r2SCAN on HSE06 geometries run on monoclinic hafnia (P21/c), Ag(i), charge +2, spin 1/2, about Ci symmetry, nucleus: O with 1 Ag at 2.07 Å and 3 Hf at 2.17 to 2.20 Å, 2.07 Å from the atom with the most spin, mean of 2 alike (remark: in a test radical the isotropic part was over 25% off the all-electron value) finished: isotropic hyperfine parameter a for ¹⁷O = -44.7 MHz, anisotropic part b of the ¹⁷O hyperfine interaction (A∥ = a_iso + 2b) = -25.2 MHz